Simulation summary

| Formula | Space group | Theory | Net moment [μB per atom] |
|---|---|---|---|
| triclinic SnBe8Mg3Te12 | P1, #1 | HSEsol | 0.00 |